Computed values

optB86b-vdW run on Cd4MgBeS2Se4 [Cm, monoclinic] (remark: doubtful: it includes the strain energy of another functional's geometry) finished: Cd2BeSSe2–Cd2MgSSe2 mixing energy (P3m1 endmembers as reference) = -1.235 meV/atom
hybrid DFT (HSE06) run on antiperovskite Cr3PtN (remark: not the ground state; doubtful) finished: heat of formation = 0.37 eV/atom
PET-OMat-S (machine-learned potential) run on Ir-Pd compound IrPd [R-3m, rhombohedral] finished: mean atomic volume = 14.8 Å³ per atom
HSE06+BSE run on indium vanadium oxide (InVO4) [Cmcm, orthorhombic] finished: exciton binding energy (lowest direct state) = 1.092 eV, energy of the first bright exciton = 3.760 eV, refractive index at 589 nm including excitonic effects = 2.089
r2SCAN+SOC run on lutetium scandium sulfide (LuSc2S3) [P-3m1, trigonal] finished: mean atomic volume = 18.2 Å³ per atom
r2SCAN-L run on GaBAsSb [Cc, monoclinic] finished: heat of formation = 0.01 eV/atom
MACE-MPA-0 (machine-learned potential) run on niobium gallium silicide (Nb4GaSi) [I422, tetragonal] finished: heat of formation = -0.45 eV/atom
PET-MAD-S 1.6 (machine-learned potential) run on RbIF6 [R-3m, rhombohedral] finished: bulk modulus B = 18 GPa
DFT (r2SCAN) run on In3Ga3Sb2P4 [Cm, monoclinic] finished: mean separation ⟨d⟩ between phosphorus and its 4 closest neighbors = 2.482 Å
DFT-PBEsol run on Pb2Sn2SeS2Te [Cm] finished: bulk modulus B = 49 GPa
GAM run on copper indium gallium telluride (Cu2InGaTe4) [I-4, tetragonal] finished: heat of formation = -0.20 eV/atom
r2SCAN+D4 run on LiLa2AuO2Se2 [P-4m2, tetragonal] finished: frequency of the lowest Γ-point optical mode (negative values denote imaginary frequencies) = 22.36 cm^-1, relative permittivity εr (electronic contribution, averaged over directions) = 6.849, long-wavelength index of refraction (isotropic average) = 2.617
DFT-PBEsol run on Cs2ThPbSeS3 [Pm, monoclinic] finished: computed band-gap energy = 1.62 eV
r2SCANh run on K5H4Br [Immm], on the lattice of K5H4Cl finished: computed minimum direct energy gap = 4.732 eV
hybrid DFT (HSE06) run on CsIn2ClBr2 [I4/mmm, tetragonal] finished: electron effective mass = 0.74 m_0
DFT-PBEsol run on sodium lithium yttrium phosphide (NaLi2YP2) [P-3m1, trigonal] finished: electron effective mass = 0.41 m_0
optB88-vdW run on BiSbTe2Br2 [Pm, monoclinic] (remark: without LO-TO splitting) finished: ω_max(Γ) = 169 cm^-1
DFT (r2SCAN) run on Mo-Zn compound MoZn3 [P4/mmm, tetragonal] finished: mean atomic volume = 14.3 Å³ per atom
DFT (LDA) run on 9R Cu finished: density of states N(E) averaged over approximately EF ± 0.2 eV = 0.290 states/eV per atom, Fermi velocity averaged over the Fermi surface = 10.46 10⁵ m/s
RS-DDH+SOC run on Hf3Pt2SSe9 [P3m1, trigonal], uniaxial [1-100] strain of +0.5% finished: computed minimum direct energy gap = 1.374 eV
DFT (r2SCAN) run on MgZnSSe [P-4m2, tetragonal], +3% (001) biaxial strain finished: mean atomic volume = 23.2 Å³ per atom
hybrid DFT (HSE06) run on MnGa [P213] (remark: doubtful) finished: mean atomic volume = 16.8 Å³ per atom
DFT (r2SCAN) run on indium aluminum antimonide (InAl4Sb5) [R3m, rhombohedral] (remark: doubtful) finished: electron effective mass = 0.27 m_0
hybrid DFT (HSE06) run on Ir-Pt compound IrPt2 [Immm, orthorhombic] (remark: without LO-TO splitting) finished: ω_max(Γ) = 159 cm^-1